* (0 1 0)-oriented Cd2ZnTe3 surface in #9, slab thickness = 6.7 Å: HSE surface energy per unit area 0.26 J m⁻²
* (1 0 0)-oriented Ti5PtZn2 surface in #139, slab thickness = 7.6 Å: HSE (remark: doubtful: it includes the strain energy of another functional's geometry) surface energy per unit area 1.89 J m⁻²
* (11-20)-oriented Zr3NbGa2C2 surface in #156, slab thickness = 8.1 Å: PET-OMAD-S (machine-learned potential) surface energy per unit area 2.11 J m⁻²
* Nb2CrRuN2 in P4mm, (110) surface, 4.3 Å film: GGA-PBEsol surface energy per unit area 1.97 J m⁻²
* Cs2FeF6 in P-3m1, (11-20) surface, 12.2 Å film: GGA-PBEsol surface energy per unit area 0.19 J m⁻²
* ZrCu3 in P63/mmc, (0001) surface, 10.4 Å film: r2SCAN+SOC surface energy per unit area 1.85 J m⁻²
* (11-20)-oriented KZnSb surface in #187, slab thickness = 11.2 Å: r2SCAN+SOC surface energy per unit area 0.47 J m⁻²
* (0 1 0)-oriented Rb2CdZn2S4 surface in #12, slab thickness = 5.8 Å: r2SCAN+D4 surface energy per unit area 0.67 J m⁻²
* (11-20)-oriented AuCu2InSn4 surface in #164, slab thickness = 10.8 Å: HSE03 (remark: doubtful: it includes the strain energy of another functional's geometry) surface energy per unit area 0.57 J m⁻²
* (11-20)-oriented Cd2HgSSe2 surface in #156, slab thickness = 10.6 Å: r²SCAN surface energy per unit area 0.32 J m⁻²
* (1 1 1)-oriented Mg6In2N surface in #225, slab thickness = 15.3 Å: PET-MAD-S 1.6 (machine-learned potential) surface energy per unit area 0.64 J m⁻²
* Hf2WTiO8 in Cmm2, (010) surface, 10.1 Å film: HISS (remark: doubtful: it includes the strain energy of another functional's geometry) surface energy per unit area 0.93 J m⁻²
* (11-20)-oriented ordered LiBa0.5Sr0.5Sb surface in #164, slab thickness = 12.1 Å: PET-MAD-S 1.6+D3(BJ) (machine-learned potential) surface energy per unit area 0.78 J m⁻²
* (0 1 0)-oriented La8CuSn2 surface in #2, slab thickness = 12.9 Å: HSE (remark: doubtful: it includes the strain energy of another functional's geometry) surface energy per unit area 0.89 J m⁻²
* (0 1 0)-oriented La5Sn2Ge surface in #55, slab thickness = 19.0 Å: vdW-DF2 (remark: doubtful: it includes the strain energy of another functional's geometry) surface energy per unit area 0.97 J m⁻²
* TaWMoSi6 in I4mm, (110) surface, 4.5 Å film: rev-vdW-DF2 (remark: doubtful: it includes the strain energy of another functional's geometry) surface energy per unit area 2.41 J m⁻²